Computed values

K2Sn2CS (space group P3m1), applied [1-100]–[0001] shear of +2.25% | PBEsol | DOS within ~0.2 eV of E_F 0.726 states/eV per atom
Al2H (space group R-3m) | PBE | DOS within ~0.2 eV of E_F 0.302 states/eV per atom | average Fermi velocity 12.20 10⁵ m/s
RhPt2Pd2Au3 (space group P2/m), -1% biaxial strain in the (001) plane | PBE | DOS within ~0.2 eV of E_F 1.252 states/eV per atom | energy difference ΔE with respect to the unstrained lattice 2.865 meV atom⁻¹ | ⟨σ_∥⟩ (tension positive) -2.770 GPa
Hf2CSi (space group R-3m), on the lattice of Ta2CSi | PBE | DOS within ~0.2 eV of E_F 0.296 states/eV per atom | average Fermi velocity 6.292 10⁵ m/s
WHfSSe3 (space group P3m1) | LDA | DOS within ~0.2 eV of E_F 0.179 states/eV per atom
ordered In0.25Ga0.75Te (space group P3m1), ε_biax = +1% in the (0001) plane | LDA (remark: doubtful) | DOS within ~0.2 eV of E_F 0.023 states/eV per atom
CoNiCuIn (space group F-43m) | r²SCAN | DOS within ~0.2 eV of E_F 0.630 states/eV per atom | average Fermi velocity 5.537 10⁵ m/s | spin polarization near the Fermi level -44.37 % | maximum spin magnetic moment on a single atom 1.767 Bohr magnetons
NbZr4N5 (space group Immm) | LDA (VWN) | DOS within ~0.2 eV of E_F 0.371 states/eV per atom
TiRh (space group Pm-3m), on the lattice of FeRh | PBEsol+SOC | DOS within ~0.2 eV of E_F 1.286 states/eV per atom | average Fermi velocity 3.675 10⁵ m/s
C15 ZrNi2 | r2SCAN+rVV10 | DOS within ~0.2 eV of E_F 0.922 states/eV per atom
Fe2Mn (space group I4/mmm), -1.5% strain applied along the [110] axis | PBEsol (remark: doubtful) | DOS within ~0.2 eV of E_F 1.124 states/eV per atom | average Fermi velocity 3.233 10⁵ m/s | spin polarization near the Fermi level -10.45 % | maximum spin magnetic moment on a single atom 1.520 Bohr magnetons | energy difference ΔE with respect to the unstrained lattice 1.094 meV atom⁻¹ | uniaxial tensile stress (negative in compression) -2.648 GPa
Nb2CS2, 2D slab, uniaxially strained by +3% along a shortest lattice vector | PBEsol | DOS within ~0.2 eV of E_F 0.295 states/eV per atom | energy difference ΔE with respect to the unstrained lattice 9.900 meV atom⁻¹ | 2D uniaxial stress σ (positive in tension) 6.014 N/m
Ag3In4 (space group Amm2) | PBEsol | DOS within ~0.2 eV of E_F 0.350 states/eV per atom
PdNiSi2 (space group P2_1/m) | PBE | DOS within ~0.2 eV of E_F 0.333 states/eV per atom
LiRhIn2 (space group Fm-3m) | revPBE | DOS within ~0.2 eV of E_F 0.381 states/eV per atom | average Fermi velocity 8.841 10⁵ m/s
PtNiGeSi (space group Pmn21) | LAK | DOS within ~0.2 eV of E_F 0.245 states/eV per atom
Ni3Cr (space group I4/mmm) | revPBE (remark: not the ground state) | DOS within ~0.2 eV of E_F 0.948 states/eV per atom | average Fermi velocity 2.494 10⁵ m/s | spin polarization near the Fermi level 43.38 % | maximum spin magnetic moment on a single atom 1.443 Bohr magnetons
SnNbS2Se2 (space group P3m1), under 2 GPa | PBE+D3(BJ) | DOS within ~0.2 eV of E_F 0.503 states/eV per atom
MoVS4 (space group P-6m2), ε_biax = -1.2% in the (0001) plane | PBE+D3(BJ) | DOS within ~0.2 eV of E_F 0.330 states/eV per atom | spin polarization near the Fermi level -27.98 % | maximum spin magnetic moment on a single atom 0.557 Bohr magnetons | energy difference ΔE with respect to the unstrained lattice 3.854 meV atom⁻¹ | ⟨σ_∥⟩ (tension positive) -3.112 GPa
GeCSi6 (space group Cm), ε_biax = -3.6% in the (100) plane | optB88-vdW | DOS within ~0.2 eV of E_F 0.109 states/eV per atom | energy difference ΔE with respect to the unstrained lattice 31.41 meV atom⁻¹ | ⟨σ_∥⟩ (tension positive) -7.646 GPa
ordered Hf0.5Ti0.5Ge (space group Pmma), ε_biax = +3.6% in the (001) plane | PBEsol | DOS within ~0.2 eV of E_F 0.468 states/eV per atom | ⟨σ_∥⟩ (tension positive) 5.394 GPa
BiSbTe3 (space group C2/m) | LDA (remark: doubtful) | DOS within ~0.2 eV of E_F 0.067 states/eV per atom
PdAu3Sn (space group P3m1) | PW91 | DOS within ~0.2 eV of E_F 0.420 states/eV per atom
InC (space group Fm-3m), lattice fixed to that of InN | LDA | DOS within ~0.2 eV of E_F 0.463 states/eV per atom | average Fermi velocity 8.484 10⁵ m/s | arithmetic mean of the Voigt and Reuss shear moduli 82.20 GPa | E_VRH 218.0 GPa | second-order elastic constant C11 368.7 GPa | second-order elastic constant C12 129.4 GPa